First-principles data

[LAK on r2SCAN geometries] amorphous mixed oxide of indium, gallium and zinc in the atomic proportions 1:2:1, H atom (neighbours Ga at 1.63 Å (which has 3 O), In at 2.29 Å (4 O), In at 2.31 Å (5 O); nearest O at 2.56 and 2.62 Å) at an O vacancy holding one H (charge 0; as H on metal; the missing O was bonded to 2 In and 1 Ga; nearest metals Ga at 2.0 Å, In at 2.1 Å, In at 2.2 Å, In at 3.2 Å and Zn at 3.3 Å) (remark: not checked against measurements; a learned potential made the glass; it may ionize in a larger cell; this form is never the stable one in HSE06): isotropic ¹H hyperfine coupling = 35.3 MHz, principal ¹H hyperfine value (smallest in size) = 27.0 MHz, principal ¹H hyperfine value (middle in size) = 27.3 MHz, principal ¹H hyperfine value (largest in size) = 51.6 MHz
[DD-PBE0 on HSE06 geometries] monoclinic ZrO2 (#14), nearest-neighbor La_Zr–Ti_Zr pair, charge -2, spin 1/2, about C1 symmetry, nucleus: O with 2 Zr at 2.03 to 2.06 Å and 1 Ti at 2.10 Å, 2.1 Å from the atom with the most spin: isotropic ¹⁷O hyperfine coupling a = 2.21 MHz, axial ¹⁷O hyperfine coupling b (A∥ = a + 2b) = -1.54 MHz, quadrupole coupling eQVzz/h of ¹⁷O = -0.48 MHz, net spin on the atom (in its Voronoi cell) = 0.011 electrons
[optB88-vdW//rev-vdW-DF2] CF3CHO* → CF3CO* + H* on Ir(111) precovered with 2.9 I/nm², slab cell with a surface area of 1.03 nm² (remark: the same calculation in rev-vdW-DF2 missed its lab check on clean surfaces' barriers; any barrier to entering the layer is left out; only an estimate, as no saddle converged): energy of the transition state relative to the gas-phase reactant = -1.07 eV
[DD-r2SCAN] rutile TiO2 (P42/mnm), vacancy of Ti, net spin 2 μB at charge 0 and 1 μB at charge -1 (remark: one charge is never the lowest (negative U); one vibration describes it poorly; depends on the cell's size; from an extrapolated curve; such values missed their lab check): Huang Rhys factor (charge 0, from the geometry of charge -1) = 70
[rev-vdW-DF2] an adlayer of CO on Al-terminated Ni2Al3(10-11), 1.21 nm² cell (remark: not checked against measurements): mean adsorption energy per adsorbate (negative if bound) (0.8 per nm²) = -1.40 eV, mean adsorption energy per adsorbate (negative if bound) (4.1 per nm²) = -1.12 eV, mean adsorption energy per adsorbate (negative if bound) (5.8 per nm²) = -1.06 eV, mean adsorption energy per adsorbate (negative if bound) (9.9 per nm²) = -0.84 eV, mean adsorption energy per adsorbate (negative if bound) (12.4 per nm²) = -0.75 eV
[rev-vdW-DF2] reaction chd* → cyclo[CH2CHCHCHCHCH]* + H* on Ru(0001) precovered with 0.6 cymene per nm², 1.59 nm² cell, chd: 1,3-cyclohexadiene, cymene: p-cymene (remark: this method missed its lab check on clean surfaces' barriers; the clean surface's cell may differ in width; the top lies below the separated reactants or products): energy of the transition state less that on the clean surface, both relative to the gas = 0.25 eV
[CCSD(T)//ωB97X-D3(BJ)] gas-phase dissociative electron attachment e⁻ + TiCp(OMe) → TiCp + OCH3⁻ (remark: not checked against measurements; a ground state's spin is unsure): thermochemical threshold energy at 0 K = 3.65 eV
[r2SCAN on r2SCAN+rVV10 geometries] bare diamond(100), with symmetric dimers (2×1), Mo atom (bonded to 2 O and 2 Cl, and to 2 C of the surface) of intact adsorbed MoO2Cl2, 0.99 nm⁻² coverage (remark: partly dissociated, with a bond stretched by over 18%; less sure, as electrons probably drifted into a level that the hole pulls down): Bader charge of Mo (with the core hole, counting its charge) = 1.78 e, adsorbate's gain of Bader electrons with the core hole (which overstates the charge transfer) = 0.85
[r2SCAN+rVV10] Zn adatom on freestanding 1T-PtSe2 (monolayer) with an isolated Pt vacancy, at the saddle point for penetration through the sheet (remark: the highest hop lies on one face, not in the crossing): height above the sheet's mid-plane = 2.43 Å, Bader charge of Zn = 0.60 e, shortest Zn-Se distance = 2.41 Å, deformation energy of the sheet = 0.62 eV
[PBEsol at r2SCAN's lattice] zinc-blende InP (F-43m), C on P's site next to O on P's site, charge 0, Cs symmetry, local vibrational mode: the 3rd highest of 6, mainly a stretch of In-C (remark: the structure may be metastable in r2SCAN): harmonic wavenumber (64-site cell, one k-point) = 475 cm-1
[DFT (r2SCAN)] amorphous mixed oxide of indium, gallium and zinc in the atomic proportions 4:2:3, In atom (bonded to 4 O; 2.86 Å from the defect) at an O vacancy with one H 2.7 Å away (charge -1; as H on metal; the missing O was bonded to 1 In, 1 Ga and 1 Zn; the metals nearest to the vacant site are Zn at 1.8 Å, In at 1.8 Å, In at 2.8 Å, In at 2.9 Å and Ga at 3.1 Å) (remark: such values missed their lab check, which had only other elements; a learned potential made the glass; metals trap two of the electrons, and in HSE06 such forms are almost never as stable as charge +1): quadrupole coupling C_Q of ¹¹⁵In = 304 MHz, field-gradient asymmetry η = 0.87
[harmonic transition-state theory on optB88-vdW//rev-vdW-DF2] the reaction RhCl(PF3)2* → RhCl(PF3)* + PF3* on Rh(111) precovered with 23.5 B per nm², 1.57 nm² cell (remark: the same calculation in rev-vdW-DF2 missed its lab check on clean surfaces' barriers; the surface itself rearranges; a bond is so stretched that an adsorbate may be little more than its pieces; the layer rearranges into a higher form than its reference, and a lower one may exist; it may split as it lands; the layer has a lower arrangement that the search missed; the barrier may be far too high, as the path may not begin at the reactant's lowest pose; the search may have missed a lower arrangement of the layer; may be too fast, as any rise to the separated fragments isn't counted): log10 of the forward rate constant in s⁻¹ (200 °C) = 3.4, log10 of the forward rate constant in s⁻¹ (300 °C) = 5.2, log10 of the forward rate constant in s⁻¹ (400 °C) = 6.5
[ωB97M-V/SMD//B3LYP-D4] third transition state in the aqueous cleavage of the Si-Si bond of Si(OH)3-Si(SiH3)(GeH3)2 (a cluster model of SiGe) by HF2⁻, 3 further explicit waters, etchant at 1 mol/L, associative path; at this point: H transfer: intrinsic atomic orbital charge on the central Si = 1.99 e, intrinsic atomic orbital charge on the leaving Si = -0.29 e
[r2SCAN+rVV10] a shorted capacitor of wurtzite Al0.67Sc0.33N (0001) between W(110) electrodes, 8 cation planes thick, ordered alloy with zigzag chains of the rarer cation, bcc W strained to fit the film, abrupt single-domain model, polarized from bottom to top, with one N moved from the film's outermost layer into the electrode at the top interface, one per 83 Å², neutral cell, planes counted from the interface that the polarization points away from (remark: not checked against measurements): out-of-plane polar cation-anion offset in cation plane 1 = 0.53 Å, out-of-plane polar cation-anion offset in cation plane 2 = 0.51 Å, out-of-plane polar cation-anion offset in cation plane 3 = 0.51 Å, out-of-plane polar cation-anion offset in cation plane 4 = 0.51 Å, out-of-plane polar cation-anion offset in cation plane 5 = 0.51 Å, out-of-plane polar cation-anion offset in cation plane 6 = 0.51 Å
[LAK with a full core hole on r2SCAN geometries] In2O3 in the amorphous state, O atom (neighbours In at 2.14 Å (which has 6 O), In at 2.16 Å (6 O), In at 2.16 Å (6 O), In at 2.20 Å (6 O)), quenched, defect-free, sample ID 5, 1 eV broadening applied, energy calibrant: measured ZnO peak (remark: such values missed their lab check; a learned potential made the glass): onset of the O K-edge absorption (where the cross-section reaches 0.25 Mb) = 532.16 eV, centroid of the O K-edge absorption (over 528 to 548 eV) = 538.10 eV, peak energy of the O K-edge absorption (1st of 2 peaks) = 534.0 eV, peak energy of the O K-edge absorption (2nd of 2 peaks) = 539.5 eV
[ωB97M-V//r2SCAN+rVV10] clean (-111) facet of m-HfO2, ligand transfer O* + SiF4 → O-SiF3* + F*, which hands F to a top Hf atom (originally bonded to 6 O), 1.31 nm² slab cell (remark: not checked against measurements): adsorption energy before reaction (negative if bound) = -2.14 eV, reaction energy (from the separated reactants to the product) = -2.08 eV, reaction energy (from the separated reactants to the product, at the best site found) = -2.24 eV
[HISS] Zn substituting for Al near the a-Al2O3/a-InGaZnO4 interface, 0.9 Å into the amorphous Al2O3 from interface 1, at a site bonded to 4 O, Fermi level at the VBM of amorphous InGaZnO4, against hcp Zn and fcc Al (remark: one site in one model; a hybrid's energy for a metal is a doubtful reference; not checked against measurements): formation energy (charge -1) = 7.61 eV
[rev-vdW-DF2] reaction Ru(dmbd)(CO)3* → Ru(CH3C(CH2)C(CH2)CH2)(CO)3* + H* on Al-terminated RuAl(100) precovered with 22.3 Ru per nm², 1.61 nm² cell, dmbd: 2,3-dimethylbutadiene (remark: the search may have missed a lower arrangement of the layer): C-H distance in the transition state (breaking bond) = 1.47 Å, magnitude of the transition state's imaginary frequency (rigid slab) = 933 cm-1, net Bader charge on the adsorbate in the transition state = -1.10 e, zero-point correction to the forward barrier = -0.13 eV
[r2SCAN+rVV10//rev-vdW-DF2] CH3N(CH3)CH2CH2N(CH2)CH2(ads) → CH3N(CH3)CH2CH2NCH2(ads) + CH2(ads) on mixed-terminated (Co/Si) CoSi2(110) (remark: the same calculation in rev-vdW-DF2 missed its lab check): activation barrier from the adsorbed reactant = 0.62 eV
[r2SCAN+rVV10] pristine β-Si3N4(10-10), etch step *NH + HBr(g) → Br (on 1 Si) + *NH-H (HBr splitting its H-Br bond; once the site has reacted with 1 HBr), A_cell = 1.32 nm² (remark: other bonds change too): change in the cell's outward dipole (at the transition state, from the surface before the step) = 0.18 e Å
[LAK on r2SCAN geometries] amorphous indium gallium oxide with an atomic In:Ga ratio of 1:5, O atom (neighbours Ga at 1.89 Å (which has 4 O), Ga at 1.92 Å (5 O), Ga at 2.07 Å (4 O); 2.68 Å from the defect) at an O vacancy with one H 3.3 Å away (charge 0; as H on metal; the missing O was bonded to 3 Ga; the metals nearest to the vacant site are Ga at 1.4 Å, Ga at 1.8 Å, Ga at 2.2 Å, Ga at 3.2 Å and Ga at 3.6 Å) (remark: a learned potential made the glass; this form is never the stable one in HSE06): net s spin on the atom (in its PAW sphere) = 0.009 electrons, net p spin on the atom (in its PAW sphere) = 0.057 electrons
[hybrid DFT (HSE06)] β-Ga2O3 (C2/m), C on O's site next to Mg on Ga's site, charge 0, spin 1/2, on the O site with 3 Ga at a mean 1.91 Å and the Ga site with 6 O at a mean 2.00 Å, about C1 symmetry, nucleus: Ga with 5 O at 1.97 to 2.08 Å and 1 C at 2.02 Å, 2.02 Å from the atom with the most spin (remark: the isotropic part lacks core polarization): isotropic ⁶⁹Ga hyperfine coupling a = -42.7 MHz, axial ⁶⁹Ga hyperfine coupling b (A∥ = a + 2b) = 6.99 MHz
[r2SCAN molecular dynamics] AlAs (#216), Al knock-on, PKA bonded to 4 As, 144-atom supercell, T = 0 K, recoil about 3° off [100] and 53° from the direction to a bonded neighbor, impact parameter 1.8 Å with the As atom 4.3 Å ahead (remark: not checked against measurements): energy stored in the relaxed damage (after a recoil of 24.8 eV) = 6.60 eV
[hybrid DFT (HSE06)] polar Pca2₁ phase of HfO2 with 12.5 cat.% Sc and 6.25 cat.% Mo, zero external stress, random alloy modelled by one Hf26Sc4Mo2O64 SQS (remark: not checked against measurements): mean optical permittivity = 4.54